Calculated properties

SrFePdP (space group P4/nmm) | r2SCAN | electric field gradient Vzz at Sr: -6.45 ×10²¹ V/m² | electric field gradient asymmetry η at the strontium nucleus: 0.01 | absolute value of the nuclear quadrupole coupling constant of strontium: 47.5 MHz | max. NQR freq. (Sr): 7.92 MHz | electric field gradient Vzz at Fe: 1.47 ×10²¹ V/m² | electric field gradient asymmetry η at the iron nucleus: 0.73
Rb3Cu2F6 (space group I4/mmm) | r2SCAN+U | electric field gradient Vzz at Cu: -10.4 ×10²¹ V/m² | electric field gradient asymmetry η at the copper nucleus: 0.00 | absolute value of the nuclear quadrupole coupling constant of copper: 55.1 MHz | max. NQR freq. (Cu): 27.5 MHz
LaPd4CuIn2 (space group R-3m) | r2SCAN | electric field gradient Vzz at La: -9.53 ×10²¹ V/m² | electric field gradient asymmetry η at the lanthanum nucleus: 0.00 | absolute value of the nuclear quadrupole coupling constant of lanthanum: 47.4 MHz | max. NQR freq. (La): 10.2 MHz | electric field gradient Vzz at Cu: 0.07 ×10²¹ V/m² | electric field gradient asymmetry η at the copper nucleus: 0.00
C17H16INO2 (space group P21) | r2SCAN+rVV10 | electric field gradient Vzz at N: -8.47 ×10²¹ V/m² | electric field gradient asymmetry η at the nitrogen nucleus: 0.31 | absolute value of the nuclear quadrupole coupling constant of nitrogen: 4.19 MHz | max. NQR freq. (N): 3.47 MHz | electric field gradient Vzz at I: 107 ×10²¹ V/m² | electric field gradient asymmetry η at the iodine nucleus: 0.05
MnAgOTe (space group P4/nmm) | r2SCAN | electric field gradient Vzz at Ag: 4.20 ×10²¹ V/m² | electric field gradient asymmetry η at the silver nucleus: 0.00 | electric field gradient Vzz at Mn: 4.04 ×10²¹ V/m² | electric field gradient asymmetry η at the manganese nucleus: 0.00 | absolute value of the nuclear quadrupole coupling constant of manganese: 32.2 MHz | max. NQR freq. (Mn): 9.67 MHz
MnCrP₂ (space group Pmn2₁) | r2SCAN | electric field gradient Vzz at Cr: -1.69 ×10²¹ V/m² | electric field gradient asymmetry η at the chromium nucleus: 0.56 | absolute value of the nuclear quadrupole coupling constant of chromium: 6.13 MHz | max. NQR freq. (Cr): 3.22 MHz | electric field gradient Vzz at Mn: -2.71 ×10²¹ V/m² | electric field gradient asymmetry η at the manganese nucleus: 0.93
CH₈AsN₃O₄ (space group P2₁/c) | r2SCAN+rVV10 | electric field gradient Vzz at C: 2.81 ×10²¹ V/m² | electric field gradient asymmetry η at the carbon nucleus: 0.03 | electric field gradient Vzz at As: 7.89 ×10²¹ V/m² | electric field gradient asymmetry η at the arsenic nucleus: 0.93 | absolute value of the nuclear quadrupole coupling constant of arsenic: 59.3 MHz | max. NQR freq. (As): 33.7 MHz
Sn₃ZrSc₅ (space group P6₃/mcm) | r2SCAN | electric field gradient Vzz at Zr: -1.04 ×10²¹ V/m² | electric field gradient asymmetry η at the zirconium nucleus: 0.00 | absolute value of the nuclear quadrupole coupling constant of zirconium: 4.44 MHz | max. NQR freq. (Zr): 1.33 MHz | electric field gradient Vzz at Sn: 2.77 ×10²¹ V/m² | electric field gradient asymmetry η at the tin nucleus: 0.41
YRuGe (space group I4/mmm) | r2SCAN | electric field gradient Vzz at Ge: 1.50 ×10²¹ V/m² | electric field gradient asymmetry η at the germanium nucleus: 0.00 | absolute value of the nuclear quadrupole coupling constant of germanium: 7.10 MHz | max. NQR freq. (Ge): 1.18 MHz
Ca5Bi2As2 (space group Cmce) | r2SCAN+rVV10 | electric field gradient Vzz at Bi: -65.3 ×10²¹ V/m² | electric field gradient asymmetry η at the bismuth nucleus: 0.85 | absolute value of the nuclear quadrupole coupling constant of bismuth: 667 MHz | max. NQR freq. (Bi): 104 MHz | electric field gradient Vzz at As: -2.79 ×10²¹ V/m² | electric field gradient asymmetry η at the arsenic nucleus: 0.77
Pd4Al3Si (space group R3) | r2SCAN | electric field gradient Vzz at Al: -1.49 ×10²¹ V/m² | electric field gradient asymmetry η at the aluminum nucleus: 0.34 | absolute value of the nuclear quadrupole coupling constant of aluminum: 5.27 MHz | max. NQR freq. (Al): 1.55 MHz | electric field gradient Vzz at Si: -2.48 ×10²¹ V/m² | electric field gradient asymmetry η at the silicon nucleus: 0.00
Y₂TlCsS₄ (space group P6̄m2) | r2SCAN+rVV10 | electric field gradient Vzz at Cs: -18.9 ×10²¹ V/m² | electric field gradient asymmetry η at the cesium nucleus: 0.00 | absolute value of the nuclear quadrupole coupling constant of cesium: 1.57 MHz | max. NQR freq. (Cs): 0.336 MHz | electric field gradient Vzz at Tl: -7.99 ×10²¹ V/m² | electric field gradient asymmetry η at the thallium nucleus: 0.00
PuPb₃Li₂S₆ (space group C2/m) | r2SCAN | electric field gradient Vzz at Li: -0.037 ×10²¹ V/m² | electric field gradient asymmetry η at the lithium nucleus: 0.26 | absolute value of the nuclear quadrupole coupling constant of lithium: 0.036 MHz | max. NQR freq. (Li): 0.018 MHz
RhBi₃O₇ (space group C222₁) | r2SCAN | electric field gradient Vzz at Rh: 8.82 ×10²¹ V/m² | electric field gradient asymmetry η at the rhodium nucleus: 0.64
Ga₂Pt₂ScBa (space group P3̄m1) | r2SCAN | electric field gradient Vzz at Ba: -15.7 ×10²¹ V/m² | electric field gradient asymmetry η at the barium nucleus: 0.00 | absolute value of the nuclear quadrupole coupling constant of barium: 89.7 MHz | max. NQR freq. (Ba): 44.8 MHz | electric field gradient Vzz at Sc: 0.90 ×10²¹ V/m² | electric field gradient asymmetry η at the scandium nucleus: 0.00
MAX-phase GaCr₂N | r2SCAN | electric field gradient Vzz at Cr: -0.42 ×10²¹ V/m² | electric field gradient asymmetry η at the chromium nucleus: 0.37 | absolute value of the nuclear quadrupole coupling constant of chromium: 1.52 MHz | max. NQR freq. (Cr): 0.777 MHz | electric field gradient Vzz at Ga: -12.1 ×10²¹ V/m² | electric field gradient asymmetry η at the gallium nucleus: 0.11